[PBEsol on r2SCAN geometries] Ni3Si (trinickel silicide) (Pm-3m), Ru solute, rich limits set by the pure elements or spontaneous vacancies, ignoring other compounds (remark: the same calculation in r2SCAN missed its lab check; this route is in doubt): Q (V_Ni mechanism, equilibrium, Ni-rich, from the most stable site) = 2.82 eV, equilibrium activation energy for diffusion by the Ni vacancy mechanism, relative to its most stable site (Si-rich limit) = 2.11 eV
[DFT-r2SCAN] Al3Ni2 (P-3m1), La solute, rich limits set by the pure elements or spontaneous vacancies, ignoring other compounds (remark: this method missed its lab check; this route is in doubt): Q (V_Ni mechanism, equilibrium, Ni-rich, from the most stable site) = 5.57 eV, equilibrium activation energy for diffusion by the Al vacancy mechanism, relative to its most stable site (Ni-rich limit) = 1.93 eV, equilibrium activation energy for diffusion by the Ni vacancy mechanism, relative to its most stable site (Al-rich limit) = 2.50 eV, Q (V_Al mechanism, equilibrium, Al-rich, from the most stable site) = 4.18 eV